1. P at the (11-23)[1-100] symmetric tilt grain boundary in hcp Ru, most stable interstitial site, one solute atom per 0.83 nm²: r2SCAN (remark: this method missed its lab check) impurity segregation energy with respect to the substitutional position in bulk Ru (negative = attractive) -1.62 eV